DFT results

When tetragonal Mg2HgZnTe4 in I-4 is calculated with HSE, the theoretical min. direct gap is 2.12 eV.